Compound & Symmetry & Method & Nearest-neighbour spacing d(Au–Au) [Å] & Minimum copper–gold bond distance d_min [Å] & Minimum gold–indium bond distance d_min [Å] \\
\hline
Cu-Au-In compound CuAu9In2 & P4/mmm & DFT (r2SCAN) & 2.82 & 2.82 & 2.94 \\